DFT results

According to PW91, HgCd<sub>2</sub>S<sub>2</sub>Se [Imm2] has an electron band mass of 0.05 m_0. According to DFT (r2SCAN), Li<sub>5</sub>AsO [F-43m] has an electron band mass of 0.15 m_0. According to rev-vdW-DF2, HfPtS<sub>4</sub> [P3m1] (cell parameters taken from HfSnS<sub>4</sub>) has an electron band mass of 0.64 m_0. According to PBE+D3, In<sub>4</sub>AlN<sub>5</sub> [C2/m] has an electron band mass of 0.11 m_0.